Computed values

| Formula | Space group | System | Method | Remark | Result |
|---|---|---|---|---|---|
| monoclinic Ba<sub>2</sub>TiO<sub>4</sub> | - | - | r²SCAN | - | driving force (−ΔE) for reaction with solid Si 0.73 eV per Si atom; weight gain in the first step of silicon uptake 13.1 % |
| fergusonite YbTaO<sub>4</sub> | C2/c, no. 15 | - | r²SCAN | - | driving force (−ΔE) for reaction with solid Si 1.57 eV per Si atom; weight gain in the first step of silicon uptake 2.0 % |
| monoclinic GdNbO<sub>4</sub> | - | - | r²SCAN | - | driving force (−ΔE) for reaction with solid Si 1.03 eV per Si atom; weight gain in the first step of silicon uptake 16.5 % |
| wolframite-type ScNbO<sub>4</sub> | - | - | r²SCAN | - | driving force (−ΔE) for reaction with solid Si 1.46 eV per Si atom; weight gain in the first step of silicon uptake 7.0 % |
| Sr2ScNbO6 | P21/c | - | r²SCAN | - | driving force (−ΔE) for reaction with solid Si 1.12 eV per Si atom; weight gain in the first step of silicon uptake 12.7 % |
| SrLa2Nb2O9 | R32 | - | r²SCAN | the crystal is unstable | driving force (−ΔE) for reaction with solid Si 3.13 eV per Si atom |
| MgTa<sub>2</sub>O<sub>6</sub> | P4<sub>2</sub>/mnm, no. 136 | - | r²SCAN | - | driving force (−ΔE) for reaction with solid Si 0.78 eV per Si atom; weight gain in the first step of silicon uptake 21.6 % |
| TiTc | Pm-3m, no. 221 | species: Si | r²SCAN | - | driving force (−ΔE) for reaction with solid Si 1.63 eV per Si atom; weight gain in the first step of silicon uptake 19.3 % |